Crystal & System & Functional & Remark & Result \\
\hline
S substituting for Co at the Σ9 (221)[1-10] symmetric tilt grain boundary in fluorite CoSi2 & GB solute coverage = 2.36 atoms nm⁻² & LAK + Landauer transport & the same calculation in r2SCAN missed its lab check on pure metals' clean boundaries; the solute hardly binds there; the solute's site lies off the boundary plane; the solute changed the boundary's structure; may not be converged & solute-induced increase in specific grain boundary resistance 0.88 fΩ m²; Sharvin-corrected specific resistance 2.94 fΩ m²; electron reflection coefficient R (mean) 70.3 %; G/A (Landauer) 0.2393 ×10¹⁵ S/m² \\
S at the Σ3 (111)[1-10] symmetric tilt grain boundary (coherent twin) in fcc Ir & substituting for Ir, 3.12 solute atoms per nm² & LAK + Landauer transport & the same calculation in r2SCAN missed its lab check on pure metals' clean boundaries; may not be converged & solute-induced increase in specific grain boundary resistance 0.312 fΩ m²; Sharvin-corrected specific resistance 0.412 fΩ m²; electron reflection coefficient R (mean) 43.3 %; G/A (Landauer) 1.052 ×10¹⁵ S/m² \\
Mg at the Σ3(112)[1-10] symmetric tilt GB in fcc Cu & substitutional solute on the Cu site, 6.39 atoms nm⁻² & LAK + Landauer transport & the same calculation in r2SCAN missed its lab check on pure metals' clean boundaries; the solute changed the boundary's structure; may not be converged & solute-induced increase in specific grain boundary resistance 0.052 fΩ m²; Sharvin-corrected specific resistance 0.161 fΩ m²; electron reflection coefficient R (mean) 15.4 %; G/A (Landauer) 0.9526 ×10¹⁵ S/m² \\
cobalt on the Ru sublattice at the Σ3 (112)[1-10] symmetric tilt grain boundary in RuAl with the CsCl structure & GB solute coverage = 2.29 atoms nm⁻² & r2SCAN + Landauer transport & this method missed its lab check on pure metals' clean boundaries; what a magnetic solute adds depends strongly on the functional; the functionals differ on the solute's moment; may not be converged & solute-induced increase in specific grain boundary resistance 0.262 fΩ m²; Sharvin-corrected specific resistance 0.918 fΩ m²; electron reflection coefficient R (mean) 55.6 %; G/A (Landauer) 0.6064 ×10¹⁵ S/m² \\
O atom in an interstitial site of the asymmetric 64° (8 -9 1 12)/(3 2 -5 -18) GB in hcp Ru & position 2 in the MLIP stability order of 159 sites (most stable = 1), coverage of 0.8 solute atoms per nm² & PBEsol + Landauer transport & the same calculation in r2SCAN missed its lab check on pure metals' clean boundaries & solute-induced increase in specific grain boundary resistance 0.027 fΩ m²; Sharvin-corrected specific resistance 0.719 fΩ m²; 1 − T̄ for electrons incident from the (8 -9 1 12) grain (T̄ = mean transmission probability) 54.3 %; 1 − T̄ for electrons incident from the (3 2 -5 -18) grain (T̄ = mean transmission probability) 56.2 %; G/A (Landauer) 0.7685 ×10¹⁵ S/m² \\
Si substituting for Al at the Σ9 (221)[1-10] symmetric tilt grain boundary in CsCl-type NiAl & 1.35 solute atoms per nm² & r2SCAN + Landauer transport & this method missed its lab check on pure metals' clean boundaries; a lower structure may exist; may not be converged & solute-induced increase in specific grain boundary resistance -0.050 fΩ m²; Sharvin-corrected specific resistance 1.06 fΩ m²; electron reflection coefficient R (mean) 52.9 %; G/A (Landauer) 0.4991 ×10¹⁵ S/m² \\
interstitial H at the Σ3 (112)[1-10] symmetric tilt grain boundary in L12 Al3Sc & GB solute coverage = 1.22 atoms nm⁻² & LAK + Landauer transport & the same calculation in r2SCAN missed its lab check on pure metals' clean boundaries; may not be converged & solute-induced increase in specific grain boundary resistance 0.020 fΩ m²; Sharvin-corrected specific resistance 1.79 fΩ m²; electron reflection coefficient R (mean) 50.2 %; G/A (Landauer) 0.2796 ×10¹⁵ S/m² \\
Sc at the Σ11 (113)[1-10] symmetric tilt grain boundary in fcc Rh & substituting for Rh, 1.19 solute atoms per nm² & PBEsol + Landauer transport & the same calculation in r2SCAN missed its lab check on pure metals' clean boundaries; may not be converged & solute-induced increase in specific grain boundary resistance 0.067 fΩ m²; Sharvin-corrected specific resistance 0.269 fΩ m²; electron reflection coefficient R (mean) 38.7 %; G/A (Landauer) 1.440 ×10¹⁵ S/m² \\
H at the symmetric Σ5 (310)[001] tilt GB in Mo (bcc) & interstitial, 6.37 solute atoms/nm² & PBEsol + Landauer transport & the same calculation in r2SCAN missed its lab check on pure metals' clean boundaries & solute-induced increase in specific grain boundary resistance 0.153 fΩ m²; Sharvin-corrected specific resistance 0.789 fΩ m²; electron reflection coefficient R (mean) 50.0 %; G/A (Landauer) 0.6330 ×10¹⁵ S/m² \\
Ag_Ni substitutional defect at the (110) twin boundary of MnP-type NiSi & GB solute coverage = 2.94 atoms nm⁻² & LAK + Landauer transport & the same calculation in r2SCAN missed its lab check on pure metals' clean boundaries; may not be converged & solute-induced increase in specific grain boundary resistance 0.030 fΩ m²; Sharvin-corrected specific resistance 1.21 fΩ m²; electron reflection coefficient R (mean) 42.1 %; G/A (Landauer) 0.3469 ×10¹⁵ S/m² \\
(101) symmetric tilt grain boundary about the [010] axis in θ-CuAl$_{2}$, with P replacing Al & GB solute coverage = 1.08 atoms nm⁻² & r2SCAN + Landauer transport & this method missed its lab check on pure metals' clean boundaries; a lower structure of the clean boundary exists; may not be converged & solute-induced increase in specific grain boundary resistance 0.107 fΩ m²; Sharvin-corrected specific resistance 0.775 fΩ m²; electron reflection coefficient R (mean) 43.1 %; G/A (Landauer) 0.5560 ×10¹⁵ S/m² \\